DFT results

We ran DD-PBE0 on HSE06 geometries on Sr on Hf's site next to interstitial Cu in monoclinic HfO2 (P21/c) (charge +2, spin 1/2, about C1 symmetry, nucleus: Hf with 7 O at 2.03 to 2.26 Å, 3.12 Å from the atom with the most spin) and found that its local spin population from Voronoi analysis is -0.004 electrons.

We ran DD-PBE0 on HSE06 geometries on Co on Si's site in 3C-SiC (F-43m) (3C polytype, charge -1, spin 2, about D2d symmetry, nucleus: Si with 4 C at 1.85 to 1.89 Å, 3.08 Å from the atom with the most spin, mean of 8 alike) and found that its local spin population from Voronoi analysis is 0.017 electrons.